DFT results

Crystal; Space group; Case; Theory; Remark; Result
C6H2I2N2O; P212121; -; rVV10; -; lowest optical phonon frequency at Γ (imaginary shown as negative) 14.55 1/cm
half-Heusler YNiBi; -; +1% (001) biaxial strain; optB88-vdW; -; lowest optical phonon frequency at Γ (imaginary shown as negative) 143.3 1/cm
IrNi2Si4; No. 166; -; PBEsol; -; lowest optical phonon frequency at Γ (imaginary shown as negative) 94.41 1/cm
ScPt5P; No. 123; -; MACE-MPA-0 (machine-learned potential); -; lowest optical phonon frequency at Γ (imaginary shown as negative) 71.63 1/cm
AuCuZn2; No. 59; (001) biaxial strain, ε_∥ = -2.4%, ε_⊥ = 0; PBEsol; -; lowest optical phonon frequency at Γ (imaginary shown as negative) 74.02 1/cm
CoPtPdNi; No. 10; -; EAM (force field); -; lowest optical phonon frequency at Γ (imaginary shown as negative) 77.73 1/cm
RbBaP; No. 216; -; PET-OMAD-S (machine-learned potential); -; lowest optical phonon frequency at Γ (imaginary shown as negative) 92.23 1/cm
L21 MgNi2Sb; -; -; PET-OMat-S (machine-learned potential); -; lowest optical phonon frequency at Γ (imaginary shown as negative) 101.2 1/cm
K2H2Te; No. 15; -; PET-OMat-S (machine-learned potential); -; lowest optical phonon frequency at Γ (imaginary shown as negative) 45.27 1/cm
Mo2AsN; No. 25; -; MACE-MPA-0 (machine-learned potential); -; lowest optical phonon frequency at Γ (imaginary shown as negative) 39.30 1/cm
BaCdAu2As2; No. 164; -; PET-OMat-S (machine-learned potential); -; lowest optical phonon frequency at Γ (imaginary shown as negative) 35.15 1/cm
Mn5InAl4; No. 123; -; MACE-MPA-0 (machine-learned potential); -; lowest optical phonon frequency at Γ (imaginary shown as negative) 69.19 1/cm
In2Ga3Sb5; No. 8; -; PET-OMat-S (machine-learned potential); -; lowest optical phonon frequency at Γ (imaginary shown as negative) 37.10 1/cm
BaYSe2F; No. 123; -; PBEsol; -; "lowest optical phonon frequency at Γ (imaginary shown as negative) 40.47 1/cm; relative permittivity ε_r (electronic contribution, averaged over directions) 5.851; orientationally averaged refractive index in the long-wavelength limit 2.419"
NaMgYI6; P312; -; PBEsol; -; "lowest optical phonon frequency at Γ (imaginary shown as negative) 28.28 1/cm; relative permittivity ε_r (electronic contribution, averaged over directions) 4.225; orientationally averaged refractive index in the long-wavelength limit 2.055; birefringence Δn (n_e − n_o) -0.084"
Fe6GaGe2; P-62m; -; r2SCAN; doubtful: it relaxed to a cell whose proportions differ from the given one's by over 8%; lowest optical phonon frequency at Γ (imaginary shown as negative) -89.53 1/cm
Bi6Se4S2Te3; No. 12; -; PET-MAD-S 1.6+D3(BJ) (machine-learned potential); -; lowest optical phonon frequency at Γ (imaginary shown as negative) 42.51 1/cm
Mg14Si5O24; No. 55; +2% (001) biaxial strain; PBEsol; -; lowest optical phonon frequency at Γ (imaginary shown as negative) 101.9 1/cm
RbUF6; R-3; -; PBEsol; -; lowest optical phonon frequency at Γ (imaginary shown as negative) 58.89 1/cm
Ba2InAl; No. 160; -; PET-OMat-S (machine-learned potential); -; lowest optical phonon frequency at Γ (imaginary shown as negative) 27.40 1/cm
NiMo5; Cmmm; -; SevenNet-l3i5 (machine-learned potential); -; lowest optical phonon frequency at Γ (imaginary shown as negative) 88.57 1/cm
MgNiN; No. 123; -; MACE-MPA-0 (machine-learned potential); -; lowest optical phonon frequency at Γ (imaginary shown as negative) 159.7 1/cm
TaRhCoCu; No. 216; -; HSE06; -; lowest optical phonon frequency at Γ (imaginary shown as negative) 169.9 1/cm
Ba4Mg3Al; No. 123; -; PBEsol; -; lowest optical phonon frequency at Γ (imaginary shown as negative) 42.19 1/cm